| Formula | Case | Functional | Remark | Result |
|---|---|---|---|---|
| unsupported (010) nanosheet comprising 6 cationic layers of antipolar Pbca-ZrO2 | indexed on a 10.1 × 5.3 × 5.1 Å cell, at -3% biaxial strain, bare | r2SCAN+rVV10 | not checked against measurements | vertical distance from cation layer 1 to cation layer 2, counted from the surface and averaged over the upper and lower faces 2.738 Å; vertical distance from cation layer 2 to cation layer 3, counted from the surface and averaged over the upper and lower faces 2.702 Å; vertical distance from cation layer 3 to cation layer 4, counted from the surface and averaged over the upper and lower faces 2.684 Å |
| unsupported 6-cation-layer (001) slab cleaved from ferroelectric o-HfO2 (Pca21) | polar axis c, with 1 × (OH⁻ added on the positive face and H⁺ added on the negative face) per 26 Å² cell | r2SCAN+rVV10 | not checked against measurements | cation interlayer distance d_1,2, counted from the positive polar face 2.419 Å; cation interlayer distance d_2,3, counted from the positive polar face 2.505 Å; cation interlayer distance d_3,4, counted from the positive polar face 2.506 Å; cation interlayer distance d_4,5, counted from the positive polar face 2.530 Å; cation interlayer distance d_5,6, counted from the positive polar face 2.486 Å |
| unsupported 6-cation-layer (100) slab cleaved from ferroelectric o-Hf0.5Zr0.5O2 (Pca21) | polar axis c, Hf and Zr in alternate planes, with 3 H2O taken up on each face per 26 Å² cell | r2SCAN+rVV10 | not checked against measurements | cation interlayer distance d_1,2, counted from the positive polar face 2.636 Å; cation interlayer distance d_2,3, counted from the positive polar face 2.626 Å; cation interlayer distance d_3,4, counted from the positive polar face 2.625 Å; cation interlayer distance d_4,5, counted from the positive polar face 2.624 Å; cation interlayer distance d_5,6, counted from the positive polar face 2.629 Å |